Formula	Case	Functional	Remark	Site spin magnetisation (Voronoi-cell integration) [electrons]	Ns↑ − Ns↓ in the atom's PAW sphere [electrons]	Atomic p spin population ρp (PAW sphere) [electrons]	Integrated d spin density inside the atomic PAW sphere [electrons]
Si-I	Hf interstitial defect, charge +2, spin 1, about C3v symmetry, nucleus: Si with 4 Si at 2.33 to 2.52 Å and 1 Hf at 2.52 Å, 2.52 Å from the atom with the most spin, mean of 3 alike	HSE	the ground state is unsure	0.048	0.002	-0.007	0.013